{"formula": "Sc2RuAu", "sg": "P4_2/mmc, no. 131", "xc": "GGA-PBEsol", "volume per atom [Å³/atom]": 17.2}
{"formula": "Cd2HgZn2Te5", "sg": "R3m, no. 160", "case": "R3m order with 40% unlike pairs", "xc": "PET-OMat-S (machine-learned potential)", "volume per atom [Å³/atom]": 33.7}